1. GaAl3 [Pm-3m], spin-orbit: if heavy: r2SCAN with the coupling to phonons γ (r2SCAN, with SOC correction if any) 5.37 mJ/(mol K²)